DFT results

| crystal | space group | theory | result |
|---|---|---|---|
| SrPd2In2 | I4/mmm | r2SCAN | unscreened intraband plasma energy 4.97 eV; smallest principal Drude plasma energy ħω_p 1.96 eV; lowest plasmon frequency 10.56 eV; plasmonic figure of merit −ε′/ε″ at 633 nm 1.7; solar absorptance of an opaque sample 28 %; fraction of daylight transmitted by a 10-nm-thick film 49 % |
| Mo8P5 | Pm | r2SCAN | unscreened intraband plasma energy 2.93 eV; smallest principal Drude plasma energy ħω_p 1.72 eV; lowest plasmon frequency 23.62 eV; solar absorptance of an opaque sample 41 %; fraction of daylight transmitted by a 10-nm-thick film 19 %; width of the hyperbolic frequency range 0.00 eV |
| Nb14RhSn | Cmmm | r2SCAN | unscreened intraband plasma energy 4.29 eV; smallest principal Drude plasma energy ħω_p 3.42 eV; lowest plasmon frequency 20.52 eV; plasmonic figure of merit −ε′/ε″ at 633 nm 0.34; solar absorptance of an opaque sample 32 %; fraction of daylight transmitted by a 10-nm-thick film 19 % |
| Mg3Zn7Al2 | R-3m | r2SCAN | unscreened intraband plasma energy 6.02 eV; smallest principal Drude plasma energy ħω_p 5.75 eV; lowest plasmon frequency 12.78 eV; plasmonic figure of merit −ε′/ε″ at 633 nm 0.93; solar absorptance of an opaque sample 20 %; fraction of daylight transmitted by a 10-nm-thick film 11 % |
| Rh6ZnGa5 | Cmmm | r2SCAN | unscreened intraband plasma energy 4.80 eV; smallest principal Drude plasma energy ħω_p 4.73 eV; lowest plasmon frequency 19.50 eV; solar absorptance of an opaque sample 48 %; fraction of daylight transmitted by a 10-nm-thick film 27 %; width of the hyperbolic frequency range 0.00 eV |
| La2MgPd3Ga4 | P-4m2 | r2SCAN | unscreened intraband plasma energy 4.22 eV; smallest principal Drude plasma energy ħω_p 2.66 eV; lowest plasmon frequency 12.99 eV; plasmonic figure of merit −ε′/ε″ at 633 nm 0.55; solar absorptance of an opaque sample 35 %; fraction of daylight transmitted by a 10-nm-thick film 35 % |
| Rb3Ag2PdBr9 | P-3m1 | r2SCAN+rVV10 | unscreened intraband plasma energy 1.71 eV; lowest plasmon frequency 2.37 eV; width of the transparency window above the plasmon 0.00 eV; plasmonic figure of merit −ε′/ε″ at 633 nm 0.42; solar absorptance of an opaque sample 63 %; fraction of daylight transmitted by a 10-nm-thick film 80 % |
| CuGe3P4 | Pmn2_1 | r2SCAN | unscreened intraband plasma energy 3.57 eV; smallest principal Drude plasma energy ħω_p 0.94 eV; lowest plasmon frequency 1.54 eV; width of the transparency window above the plasmon 0.00 eV; solar absorptance of an opaque sample 57 %; fraction of daylight transmitted by a 10-nm-thick film 32 % |
| SrFeF6 | R-3m | r2SCAN+U | unscreened intraband plasma energy 1.70 eV; smallest principal Drude plasma energy ħω_p 1.42 eV; lowest plasmon frequency 1.34 eV; width of the transparency window above the plasmon 0.47 eV; solar absorptance of an opaque sample 80 %; fraction of daylight transmitted by a 10-nm-thick film 86 % |
| BaCu2Ga3 | P6/mmm | r2SCAN | unscreened intraband plasma energy 5.69 eV; smallest principal Drude plasma energy ħω_p 5.58 eV; lowest plasmon frequency 12.33 eV; plasmonic figure of merit −ε′/ε″ at 633 nm 0.72; solar absorptance of an opaque sample 33 %; fraction of daylight transmitted by a 10-nm-thick film 26 % |
| BaCaMg6 | Amm2 | r2SCAN | unscreened intraband plasma energy 3.38 eV; smallest principal Drude plasma energy ħω_p 3.33 eV; lowest plasmon frequency 9.55 eV; plasmonic figure of merit −ε′/ε″ at 633 nm 1.6; solar absorptance of an opaque sample 23 %; fraction of daylight transmitted by a 10-nm-thick film 39 % |
| NbRe | Pm-3m | r2SCAN | unscreened intraband plasma energy 5.41 eV; lowest plasmon frequency 14.90 eV; plasmonic figure of merit −ε′/ε″ at 633 nm 0.08; solar absorptance of an opaque sample 39 %; fraction of daylight transmitted by a 10-nm-thick film 17 %; average interband contribution to Im(ε) in the 800–2500 nm range 36 |
| MgZr3Rh2 | P4mm | r2SCAN | unscreened intraband plasma energy 2.80 eV; smallest principal Drude plasma energy ħω_p 2.08 eV; lowest plasmon frequency 13.52 eV; solar absorptance of an opaque sample 42 %; fraction of daylight transmitted by a 10-nm-thick film 23 %; width of the hyperbolic frequency range 0.00 eV |
| Ba2Pt6SnAs | C2/m | r2SCAN | unscreened intraband plasma energy 3.29 eV; smallest principal Drude plasma energy ħω_p 2.51 eV; lowest plasmon frequency 11.41 eV; solar absorptance of an opaque sample 45 %; fraction of daylight transmitted by a 10-nm-thick film 24 %; width of the hyperbolic frequency range 0.00 eV |
| Sr2Ge2Bi | P4/mbm | r2SCAN+rVV10 | unscreened intraband plasma energy 3.49 eV; smallest principal Drude plasma energy ħω_p 3.29 eV; lowest plasmon frequency 13.13 eV; plasmonic figure of merit −ε′/ε″ at 633 nm 0.06; solar absorptance of an opaque sample 47 %; fraction of daylight transmitted by a 10-nm-thick film 22 % |
| ScIrPdGa | F-43m | r2SCAN | unscreened intraband plasma energy 5.54 eV; lowest plasmon frequency 13.95 eV; plasmonic figure of merit −ε′/ε″ at 633 nm 0.01; solar absorptance of an opaque sample 42 %; fraction of daylight transmitted by a 10-nm-thick film 38 %; average interband contribution to Im(ε) in the 800–2500 nm range 29 |